DFT results

| Formula | Symmetry | System | observed | Functional | Remark | Result |
|---|---|---|---|---|---|---|
| HfSn4S8Se2 | C2/m | +1.5% biaxial strain in the (001) plane | - | r²SCAN+D3(BJ) | - | a-axis lattice constant 23.27 Å; b lattice parameter 3.731 Å; cell length c 8.546 Å; mass per unit volume 4.921 g/cm^3; avg. NN distance r$_{NN}$ 2.585 Å; shortest Se nearest-neighbour distance 2.676 Å |
| CoNiV$_{2}$Sb$_{4}$ | No. 162 | - | - | DFT-PBEsol | - | calculated bandgap 0.0 eV |
| SrYAgSe3 | Cmcm | +1.5% biaxial strain in the (100) plane | - | DFT-PBEsol | - | electron effective mass 0.70 mₑ |
| Hf$_{2}$Co$_{3}$Si$_{4}$ | No. 164 | - | - | N12 | - | density of states N(E) averaged over approximately E$_{F}$ ± 0.2 eV 0.781 states/eV per atom |
| Li$_{2}$MnCl$_{4}$ | No. 82 | ++− spin pattern | - | DFT-HSE06 | - | total magnetic moment per atom 0.2 μ_B/atom |
| MgZn4S3Se2 | R3m | - | - | MACE-MPA-0 (machine-learned potential) | - | volume per atom 22 Å³/atom |
| ScIrRh$_{2}$ | No. 123 | - | - | HSEsol | - | density of states N(E) averaged over approximately E$_{F}$ ± 0.2 eV 0.662 states/eV per atom; average v$_{F}$ 5.155 10⁵ m/s |
| Pb$_{2}$BO$_{3}$Br | No. 150 | - | - | vdW-DF3-opt2 | - | electron effective mass 0.92 mₑ |
| oxammite (C$_{2}$H$_{10}$N$_{2}$O$_{5}$) | - | (100) biaxial strain, ε = +0.8% | - | r²SCAN+D4 | - | calculated minimum direct band gap 3.803 eV |
| InC12 | - | sheet | - | DFT-PBEsol | doubtful | work function φ 3.6 eV |
| RuIrCo$_{4}$ | No. 12 | - | - | DFT (LDA) | - | total magnetic moment per atom 1.2 μ_B/atom |
| KBiHf$_{2}$O$_{6}$ | No. 146 | - | - | revTPSS | - | harmonic mean of the directional hole effective masses 3.500 mₑ; median energy of optical transitions 6.969 eV |
| Ca$_{2}$MnSe$_{3}$ | No. 63 | AFM stacking of FM (001) layers | - | DFT-PBEsol | - | total magnetic moment per atom 0.0 μ_B/atom |
| Bi2InS4I | C2/m | - | - | WC | - | harmonic mean of the directional hole effective masses 0.729 mₑ |
| TaTiSi | P4/nmm | on the lattice of ZrTiSi | - | DFT-HSE06 | - | density of states N(E) averaged over approximately E$_{F}$ ± 0.2 eV 0.411 states/eV per atom |
| Cs$_{2}$PbZn$_{2}$S$_{4}$ | No. 12 | ε$_{biax}$ = +1.6% in the (001) plane, all other strains zero | - | DFT (LDA) | - | electron effective mass 0.50 mₑ |
| Fe$_{5}$Ir$_{4}$ | No. 139 | +1.2% [110]/[001] shear strain | - | PBEsol+DMFT | not the ground state | largest local d moment surviving at long times in the paramagnet 1.108 μB; largest instantaneous d-shell magnetic moment 2.104 μB; mass enhancement m*/m 2.084 |
| RbLiMgSe$_{2}$ | No. 119 | - | - | DFT-PBEsol | - | single-crystal elastic constant C33 37.64 GPa; single-crystal elastic constant C44 8.37 GPa; Poisson's ratio from the Hill-averaged bulk and shear moduli 0.260; polycrystalline longitudinal sound velocity 3.444 km s⁻¹; shear sound speed (polycrystalline) 1.962 km s⁻¹; Debye temperature (elastic) 220.3 K |
| AuNiSn | No. 189 | ε$_{biax}$ = +1.6% in the (11$\bar{2}$0) plane, all other strains zero | - | DFT-r2SCAN | - | density of states N(E) averaged over approximately E$_{F}$ ± 0.2 eV 0.584 states/eV per atom; E(ε) − E(0) 6.082 meV atom⁻¹; mean biaxial stress (tension positive) 3.411 GPa |
| NbW$_{3}$S$_{7}$Se | No. 156 | pressure: 2 GPa | - | rev-vdW-DF2 | - | volume strain ε$_{V}$ -3.675 % |
| V$_{2}$Pt$_{2}$Se$_{5}$Te$_{3}$ | No. 156 | - | - | DFT (LDA) | - | total magnetic moment per atom 0.2 μ_B/atom |
| Mg$_{5}$BeS$_{3}$Se$_{3}$ | No. 156 | - | - | DFT-PBEsol | - | harmonic mean of the directional hole effective masses 0.700 mₑ |
| Fe2ErC2 | Fddd, #70 | - | - | DFT-PBE | - | volume per atom 11 Å³/atom |
| Ti$_{2}$AlC MAX phase | - | ε_[1$\bar{1}$00] = -1%, uniaxial | unstrained Ti2AlC (MAX phase, P63/mmc): band gap 0 eV (a metal, no gap) | DFT (LDA) | - | calculated bandgap 0.0 eV |
| Mg$_{3}$Ni$_{2}$PdGa$_{3}$ | No. 174 | - | - | DFT-r2SCAN | - | volume per atom 15 Å³/atom |
| Li$_{2}$SnGeSe$_{4}$ | No. 121 | - | - | mBEEF | doubtful: it relaxed to a cell whose proportions differ from the given one's by over 8% | ΔH$_{f}$ -0.7 eV atom⁻¹ |
| CrTi$_{2}$NbN$_{4}$ | No. 119 | - | - | PET-OMat-S (machine-learned potential) | without LO-TO splitting | highest Γ-point phonon frequency 572 cm-1 |
| Cd2SnCuSe4 | Imm2 | - | - | r²SCAN+rVV10 | - | density of states N(E) averaged over approximately E$_{F}$ ± 0.2 eV 0.277 states/eV per atom |
| NbRh$_{2}$Zn | No. 225 | - | - | DFT-r2SCAN | - | volume per atom 15 Å³/atom |
| Cr4ZrSe8 | P-3m1 | +0.75% biaxial strain in the (0001) plane | - | DFT-PBEsol | - | density of states N(E) averaged over approximately E$_{F}$ ± 0.4 eV 0.422 states/eV per atom; spin polarization near the Fermi level 54.20 %; maximum local spin moment 2.760 μB; E(ε) − E(0) 0.735 meV atom⁻¹; mean biaxial stress (tension positive) 0.901 GPa |
| NbAl3 | Pm-3m | - | - | PBEsol+SOC | - | density of states N(E) averaged over approximately E$_{F}$ ± 0.2 eV 0.549 states/eV per atom |
| ZrNbGe$_{2}$ | No. 187 | pressure: 5 GPa | - | DFT (LDA) | - | optical reflectivity at a wavelength of 589 nm 45.17 %; n(589 nm) 3.388; k at 589 nm 2.337; n(193 nm) 2.135; k at 193 nm 2.123 |